{"formula": "gas-phase reaction TiI4 + SiH4 → TiHI3 + SiH3I", "xc": "PBE0-D3(BJ)", "remark": "not checked against measurements; the saddle lies below the separated products", "enthalpy of activation, ΔH‡, at T = 298 K for a single step, with separated reactants as the zero of enthalpy [kJ mol⁻¹]": 90.1, "ΔS‡ (298 K, 1 bar), one step, relative to separated reactants [J/(mol K)]": -137}
{"formula": "gas-phase reaction SiH2(NMe2)2 + H2O → SiH(NMe2)2(OH) + H2", "xc": "ωB97M-V//PBE0-D3(BJ)", "remark": "not checked against measurements; the barrier from the reactants' complex may be much higher", "enthalpy of activation, ΔH‡, at T = 298 K for a single step, with separated reactants as the zero of enthalpy [kJ mol⁻¹]": 117.8, "one-step Gibbs free energy barrier at 298 K and 1 bar relative to the separated reactants [kJ mol⁻¹]": 165, "one-step Gibbs free energy barrier at 500 K and 1 bar relative to the separated reactants [kJ mol⁻¹]": 198, "one-step Gibbs free energy barrier at 700 K and 1 bar relative to the separated reactants [kJ mol⁻¹]": 231}
{"formula": "gas-phase reaction MoOF4 + SiH(OSiH3)3 → Mo(Si(OSiH3)3)(OH)F4", "case": "second reactant: a molecular model of a hydride; surface modeled: silica", "xc": "PW6B95-D3(BJ)//ωB97X-D3(BJ)", "remark": "not checked against measurements", "enthalpy barrier at 298 K with respect to the free reactants on the singlet potential energy surface [kJ mol⁻¹]": 205.9}
{"formula": "the gas-phase reaction SiH2I2 → SiI2 + H2", "xc": "optB88-vdW//PBE0-D3(BJ)", "remark": "the same calculation in ωB97M-V missed its lab check on main-group barriers", "enthalpy of activation at 298 K for a single step [kJ mol⁻¹]": 236.4}
{"formula": "the gas-phase reaction TiCp2Me2 + H2 → TiCp2HMe + CH4", "xc": "CCSD(T)//ωB97M-V", "remark": "not checked against measurements", "enthalpy of activation, ΔH‡, at T = 298 K for a single step, with separated reactants as the zero of enthalpy [kJ mol⁻¹]": 86.1}
{"formula": "the gas-phase silylation TiF4 + Si2Cl6 → Ti(SiCl3)F3 + SiCl3F", "xc": "ωB97M-V//ωB97X-D3(BJ)", "remark": "not checked against measurements; a far lower saddle may exist", "enthalpy barrier at 298 K with respect to the free reactants on the singlet potential energy surface [kJ mol⁻¹]": 188.8}
{"formula": "gas-phase reaction BH2N(C(CH3)(NCH3))(CH3) → CH3NC(CH3)NCH2 + BH3", "xc": "PBE0-D3(BJ)", "remark": "the same calculation in ωB97M-V missed its lab check on main-group barriers; the saddle lies below the separated products", "enthalpy of activation at 298 K for a single step [kJ mol⁻¹]": 144.4, "entropy of activation at 298 K and 1 bar for a single step [J/(mol K)]": -28}
{"formula": "gas-phase reaction AlMe2(NHEt) → AlHMe2 + HN=CHMe", "xc": "ωB97M-V//PBE0-D3(BJ)", "remark": "not checked against measurements; the saddle lies below the separated products", "ΔH‡ (298 K), one step [kJ mol⁻¹]": 145.8, "GTS − G_reactants at 298 K and 1 bar, single step [kJ mol⁻¹]": 151, "GTS − G_reactants at 500 K and 1 bar, single step [kJ mol⁻¹]": 153, "GTS − G_reactants at 700 K and 1 bar, single step [kJ mol⁻¹]": 154}
{"formula": "the gas-phase reaction AlCl2(NHiPr) → AlHCl2 + HN=CMe2", "xc": "ωB97M-V//PBE0-D3(BJ)", "remark": "not checked against measurements; the saddle lies below the separated products", "ΔH‡ (298 K), one step [kJ mol⁻¹]": 127.8, "GTS − G_reactants at 298 K and 1 bar, single step [kJ mol⁻¹]": 130, "GTS − G_reactants at 500 K and 1 bar, single step [kJ mol⁻¹]": 131, "GTS − G_reactants at 700 K and 1 bar, single step [kJ mol⁻¹]": 131}
{"formula": "gas-phase reaction Rh(C5Me5)(chd) + NH3 → Rh(NH2)(chd) + C5Me5H", "case": "chd: 1,3-cyclohexadiene", "xc": "ωB97M-V//PBE0-D3(BJ)", "remark": "not checked against measurements; the saddle lies below the separated products; the barrier from the reactants' complex may be much higher", "enthalpy of activation, ΔH‡, at T = 298 K for a single step, with separated reactants as the zero of enthalpy [kJ mol⁻¹]": 190.0, "one-step Gibbs free energy barrier at 298 K and 1 bar relative to the separated reactants [kJ mol⁻¹]": 238, "one-step Gibbs free energy barrier at 500 K and 1 bar relative to the separated reactants [kJ mol⁻¹]": 271, "one-step Gibbs free energy barrier at 700 K and 1 bar relative to the separated reactants [kJ mol⁻¹]": 304}
{"formula": "gas-phase reaction HfCl4 + SiF(OH)(OSiH3)2 → Hf(OSiF(OSiH3)2)Cl3 + HCl", "case": "second reactant: a molecular model of a silanol beside a fluoride; surface modeled: silica", "xc": "r²SCAN-D4//ωB97X-D3(BJ)", "remark": "not checked against measurements; the saddle lies below the separated products; another of the model's groups binds in the highest saddle, which may lie too low", "enthalpy barrier at 298 K with respect to the free reactants on the singlet potential energy surface [kJ mol⁻¹]": -16.5}
{"formula": "gas-phase reaction Al(N(CH3)2)I2 → AlHI2 + CH3NCH2", "xc": "ωB97M(2)//PBE0-D3(BJ)", "remark": "the same calculation in ωB97M-V missed its lab check on main-group barriers; the saddle lies below the separated products", "enthalpy of activation at 298 K for a single step [kJ mol⁻¹]": 168.5}
{"formula": "gas-phase abstraction Ir(EtCp)(chd) + OH → Ir(cyclo[C(CHCH3)CHCHCHCH])(chd) + H2O", "case": "chd: 1,3-cyclohexadiene", "xc": "ωB97M-V//ωB97X-D3(BJ)", "remark": "this method missed its lab check on activation energies", "enthalpic barrier at 298 K from infinitely separated reactants along the doublet reaction path [kJ mol⁻¹]": -14.7}
{"formula": "gas-phase reaction BHI2 → BI + HI", "xc": "PBE0-D3(BJ)", "remark": "the same calculation in ωB97M-V missed its lab check on main-group barriers; the saddle lies below the separated products", "enthalpy of activation at 298 K for a single step [kJ mol⁻¹]": 346.5, "entropy of activation at 298 K and 1 bar for a single step [J/(mol K)]": 38}
{"formula": "gas-phase reaction HfCp2Cl2 + NH3 → HfCpCl2(NH2) + CpH", "xc": "PBE0-D3(BJ)", "remark": "not checked against measurements; the barrier from the reactants' complex may be much higher", "enthalpy of activation, ΔH‡, at T = 298 K for a single step, with separated reactants as the zero of enthalpy [kJ mol⁻¹]": 116.2, "ΔS‡ (298 K, 1 bar), one step, relative to separated reactants [J/(mol K)]": -145}
{"formula": "gas-phase reaction GeCl3(NEt2) → GeCl3(NHEt) + C2H4", "xc": "r²SCAN-D4//PBE0-D3(BJ)", "remark": "not checked against measurements", "ΔH‡ (298 K), one step [kJ mol⁻¹]": 269.2}
{"formula": "gas-phase reaction ZnF2 + H2O → ZnF(OH) + HF", "xc": "CCSD(T)//PBE0-D3(BJ)", "remark": "not checked against measurements; the saddle lies below the separated products; the reactants first form a complex; the barrier from the reactants' complex may be much higher", "enthalpy of activation, ΔH‡, at T = 298 K for a single step, with separated reactants as the zero of enthalpy [kJ mol⁻¹]": -21.4}
{"formula": "gas-phase protolysis Rh(C2H4)2Cp + HCOOH → Rh(C2H4)2(HCOO) + CpH", "xc": "PBE0-D3(BJ)//ωB97X-D3(BJ)", "remark": "the same calculation in ωB97M-V missed its lab check on activation energies; part of the path wasn't followed, so the barrier may be higher", "enthalpy barrier at 298 K with respect to the free reactants on the singlet potential energy surface [kJ mol⁻¹]": 98.2}
{"formula": "the gas-phase reaction TiEt4 + NH3 → TiEt3(NH2) + C2H6", "xc": "ωB97M-V//PBE0-D3(BJ)", "remark": "not checked against measurements; the barrier from the reactants' complex may be much higher", "enthalpy of activation, ΔH‡, at T = 298 K for a single step, with separated reactants as the zero of enthalpy [kJ mol⁻¹]": 47.8, "one-step Gibbs free energy barrier at 298 K and 1 bar relative to the separated reactants [kJ mol⁻¹]": 102, "one-step Gibbs free energy barrier at 500 K and 1 bar relative to the separated reactants [kJ mol⁻¹]": 137, "one-step Gibbs free energy barrier at 700 K and 1 bar relative to the separated reactants [kJ mol⁻¹]": 171}
{"formula": "gas-phase conversion of ZrCl₄ to Zr(SiCl₃)Cl₃ via silylation by SiHCl₃ with release of HCl", "xc": "r²SCAN-D4//ωB97X-D3(BJ)", "remark": "not checked against measurements; the saddle lies below the separated products", "enthalpy barrier at 298 K with respect to the free reactants on the singlet potential energy surface [kJ mol⁻¹]": 181.5}
{"formula": "vapor-phase oxidative addition (OA) step RhH(CO)₃ + HCl → RhH₂Cl(CO)₃", "xc": "r²SCAN-D4//ωB97X-D3(BJ)", "remark": "the same calculation in ωB97M-V missed its lab check on activation energies", "enthalpy barrier at 298 K with respect to the free reactants on the singlet potential energy surface [kJ mol⁻¹]": 27.4}
{"formula": "the gas-phase reaction MoOCl4 + Si(OCH3)(OSiH3)3 → MoO(OSi(OSiH3)3)Cl3 + CH3Cl", "case": "second reactant: a molecular model of a methoxy group; surface modeled: silica", "xc": "PBE0-D3(BJ)//ωB97X-D3(BJ)", "remark": "not checked against measurements", "enthalpy barrier at 298 K with respect to the free reactants on the singlet potential energy surface [kJ mol⁻¹]": 184.7}
{"formula": "the gas-phase reaction La(NEtMe)3 + H2O → La(NEtMe)2(OH) + HNEtMe", "xc": "PBE0-D3(BJ)//ωB97M-V", "remark": "not checked against measurements; the saddle lies below the separated products; the reactants first form a complex; the barrier from the reactants' complex may be much higher", "enthalpy of activation, ΔH‡, at T = 298 K for a single step, with separated reactants as the zero of enthalpy [kJ mol⁻¹]": -81.2}
{"formula": "reaction of InCl₃ with HCOOH to form In(HCOO)Cl₂ and HCl in the gas phase", "xc": "PW6B95-D3(BJ)//ωB97X-D3(BJ)", "remark": "the same calculation in ωB97M-V missed its lab check on activation energies; the saddle lies below the separated products", "enthalpy barrier at 298 K with respect to the free reactants on the singlet potential energy surface [kJ mol⁻¹]": -2.3}
{"formula": "gas-phase reaction Mo(O)HBr3 → MoOBr2 + HBr", "xc": "CCSD(T)//ωB97M-V", "remark": "not checked against measurements; the products need a change of spin", "ΔH‡ (298 K), one step [kJ mol⁻¹]": 85.4}
{"formula": "the gas-phase protolysis TiCl4 + (CH3)3CNH2 → Ti((CH3)3CNH)Cl3 + HCl", "xc": "PW6B95-D3(BJ)//ωB97X-D3(BJ)", "remark": "the same calculation in ωB97M-V missed its lab check on activation energies", "enthalpy barrier at 298 K with respect to the free reactants on the singlet potential energy surface [kJ mol⁻¹]": 52.6}
{"formula": "gas-phase reaction MoBr5 + NH3 → MoBr4(NH2) + HBr", "xc": "ωB97M(2)//PBE0-D3(BJ)", "remark": "not checked against measurements; the barrier from the reactants' complex may be much higher", "enthalpy of activation, ΔH‡, at T = 298 K for a single step, with separated reactants as the zero of enthalpy [kJ mol⁻¹]": 42.4}
{"formula": "gas-phase reaction ScCp3 + NH3 → ScCp2(NH2) + CpH", "xc": "ωB97M(2)//PBE0-D3(BJ)", "remark": "not checked against measurements; the barrier from the reactants' complex may be much higher", "enthalpy of activation, ΔH‡, at T = 298 K for a single step, with separated reactants as the zero of enthalpy [kJ mol⁻¹]": 32.4}
{"formula": "vapor-phase oxidative addition (OA) step Pt(CH₃)₂ + CH₃OH → PtH(CH₃O)(CH₃)₂", "xc": "PW6B95-D3(BJ)//ωB97X-D3(BJ)", "remark": "the same calculation in ωB97M-V missed its lab check on activation energies", "enthalpy barrier at 298 K with respect to the free reactants on the singlet potential energy surface [kJ mol⁻¹]": 73.6}
{"formula": "gas-phase ligand exchange between PtCl₂(CO)₂ and SiH(CH₃)₃ to form PtHCl(CO)₂ and SiCl(CH₃)₃", "xc": "r²SCAN-D4//ωB97X-D3(BJ)", "remark": "not checked against measurements; a far lower saddle may exist", "enthalpy barrier at 298 K with respect to the free reactants on the singlet potential energy surface [kJ mol⁻¹]": 88.6}
{"formula": "gas-phase reaction Lu(OEt)3 → LuH(OEt)2 + MeCHO", "xc": "r²SCAN-D4//PBE0-D3(BJ)", "remark": "not checked against measurements; the saddle lies below the separated products", "ΔH‡ (298 K), one step [kJ mol⁻¹]": 125.8}
{"formula": "gas-phase reaction Mo(NtBu)2(NMe2)2 + HF → Mo(NtBu)2F(NMe2) + HNMe2", "xc": "r²SCAN-D4//PBE0-D3(BJ)", "remark": "not checked against measurements; the reactants first form a complex; the barrier from the reactants' complex may be much higher", "enthalpy of activation, ΔH‡, at T = 298 K for a single step, with separated reactants as the zero of enthalpy [kJ mol⁻¹]": -37.9}